Computed values

Ca5PdAu4 in P4/mmm, no. 123, (110) surface plane, 10.0 Å film; LDA; work function: 2.40 eV
V2Ru2Ga in Cmcm, no. 63, (110) surface plane, 5.9 Å film; r2SCAN; work function: 3.87 eV
Hf2IrAl3 in P63/mmc, no. 194, (10-10) surface plane, 4.5 Å film; N12; work function: 3.51 eV
ScPtNiGa in P-6m2, (11-20) surface, 4.1 Å film; r2SCAN; work function: 4.35 eV
Pt3GeBi5 in P31m, no. 157, (10-10) surface plane, 5.7 Å film; HSE06; work function: 4.09 eV
TaNb2Ru5 in Pbam, no. 55, (100) surface plane, 8.1 Å film; r2SCAN+SOC; work function: 4.20 eV
W in Pm-3n, (311) surface, 4.4 Å film; PBEsol; work function: 4.35 eV; vs experiment: W (bcc, Im-3m): work function = 4.5 eV (single crystal, (311) face, probe-hole field emission microscopy)
SnSe2, Cl-for-Se substitution in a sheet, 1 in 24; HSE06; work function: 5.01 eV